GGA-PBEsol gives Ge₂HfNiSi₂ in C2, monoclinic (in the TiNiGe₂Si₂ lattice) an average nearest-neighbor distance of 2.566 Å and a Hf-site bond length averaged over the 10 nearest neighbours of 2.673 Å.